Calculated properties

## Y8Sn5Bi (I-4), neutral Y vacancy (site 1 of 2), 28-atom cell
HSE06 hybrid DFT results
density of states within about 0.4 eV of the Fermi level: 0.252 states/eV per atom

## Ti4Ir7Si6 (Im-3m), Nb substituting for Ti, 1 in 8
DFT-LDA results
density of states within about 0.4 eV of the Fermi level: 0.756 states/eV per atom

## Mg2SiO4 (Fd-3m), As substituting for O, 1 in 16
HSE06 hybrid DFT results
calculated gap between filled and empty levels: 0.000 eV
net spin moment of the cell: 1 μB
largest spin moment on one atom: 0.414 μB

## Zn2Cd2SSe3 (#38), Al atom occupying a Cd lattice site (Al_Cd), site fraction 1/8
HSE06 hybrid DFT results
remark: doubtful: it includes the strain energy of another functional's geometry
substitution energy: 0.67 eV

## MnBaS2O8 (#150), neutral O monovacancy (V_O) (3-fold site), 36-atom supercell
BEEF-vdW results
net spin moment of the cell: 15 μB
largest spin moment on one atom: 4.561 μB

## Zn4Pt4Sr3 (#12), In atom occupying a Zn lattice site (In_Zn) (4-fold site), site fraction 1/12
HSE06 hybrid DFT results
density of states within about 0.4 eV of the Fermi level: 0.301 states/eV per atom

## PdCo2Ge2 (P4/mbm), (101) surface, 8.8 Å film
r2SCAN meta-GGA results
remark: doubtful
calculated band gap: 0.00 eV

## TiLiRb2Cl6 (#164)
r²SCAN+D3(BJ) results
largest spin moment on one atom: 0.860 μB